Simulation summary

Q: What does r2SCAN+rVV10 give for RbPaSe₃ (space group #140)?
A: The density is 5.73 g/cm³ and the E_coh is 4.75 eV per atom.

Task: estimate the PBE result for Li₇CuGa₂ (space group #74).
Answer: density 2.65 g/cm³, ΔE vs. competing phases 40 meV/atom, E_coh 2.16 eV per atom and density of states at the Fermi level 0.30 per eV per atom

Task: estimate the r2SCAN result for K3MnO3I (space group P63/m).
Answer: density 3.02 g/cm³, ΔE vs. competing phases -12 meV/atom and E_coh 3.83 eV per atom

Task: estimate the r2SCAN result for MnOF₂ (space group #9).
Answer: density 4.33 g/cm³, ΔE vs. competing phases 69 meV/atom and E_coh 4.29 eV per atom

Task: estimate the r2SCAN result for Na₂LaAcO₄ (space group #11).
Answer: density 5.80 g/cm³, ΔE vs. competing phases 32 meV/atom and E_coh 5.43 eV per atom

Task: estimate the r2SCAN result for Cs2NaPd3Tl4 (space group R3m).
Answer: density 7.50 g/cm³, E_coh 2.51 eV per atom and density of states at the Fermi level 0.88 per eV per atom

Task: estimate the r2SCAN+rVV10 result for LaWO₃N (space group #1).
Answer: density 7.53 g/cm³ and E_coh 6.92 eV per atom

Q: What does r2SCAN+rVV10 give for Mn₃Rh₃IrSb (space group #160)?
A: The density is 11.23 g/cm³, the E_coh is 5.28 eV per atom and the density of states at the Fermi level is 0.179 per eV per atom.

Task: estimate the r2SCAN+rVV10 result for YAc₃Te₆ (space group #11).
Answer: density 7.15 g/cm³, ΔE vs. competing phases 12 meV/atom and E_coh 4.94 eV per atom

Q: What does r2SCAN give for Gd₂Th₅O₁₃ (space group #1)?
A: The density is 9.25 g/cm³, the ΔE vs. competing phases is 34 meV/atom and the E_coh is 7.78 eV per atom.

Task: estimate the r2SCAN+rVV10 result for Sb₃O₄Cl (space group #13).
Answer: density 5.42 g/cm³, ΔE vs. competing phases -5 meV/atom and E_coh 4.06 eV per atom

Q: What does r2SCAN give for Ni₂Hg₁₅O₃ (space group #12)?
A: The density is 12.56 g/cm³, the E_coh is 1.47 eV per atom and the density of states at the Fermi level is 0.35 per eV per atom.

Task: estimate the r2SCAN result for Ca₃FeRhO₆ (space group #167).
Answer: density 4.79 g/cm³, ΔE vs. competing phases 15 meV/atom and E_coh 5.42 eV per atom

Q: What does PBE give for PN₂H (space group #19)?
A: The density is 2.48 g/cm³ and the E_coh is 4.42 eV per atom.

Q: What does rev-vdW-DF2 give for SbS₂ClF₆ (space group #8)?
A: The density is 2.78 g/cm³ and the ΔE vs. competing phases is 131 meV/atom.

Q: What does r2SCAN+rVV10 give for BeCN₂ (space group #8)?
A: The density is 2.26 g/cm³, the ΔE vs. competing phases is 45 meV/atom and the E_coh is 5.83 eV per atom.